DFT results

| Formula | Symmetry | Method | ΔHf [eV per atom] |
|---|---|---|---|
| monoclinic copper selenide (Cu2Se3) | P2/m, #10 | r²SCAN+rVV10 | -0.15 |
| monoclinic magnesium vanadium oxide (Mg3V2O5) | P21/m, #11 | r²SCAN+U | -2.64 |